Q: What does HISS give for Mg₃Zn₂Sn [No. 123]?
A: The average volume per atom is 19.8 Å3/atom.

Q: What does r²SCAN give for Ba₂CdF₆ [No. 164]?
A: The average volume per atom is 15.9 Å3/atom.